Calculated properties

Zr5Cu6 [Cmmm, orthorhombic] by r²SCAN, from the optical spectrum => plasma energy of the free electrons 2.77 eV
TiMo2Si6 [C222, orthorhombic] by r²SCAN, from the optical spectrum => plasma energy of the free electrons 2.14 eV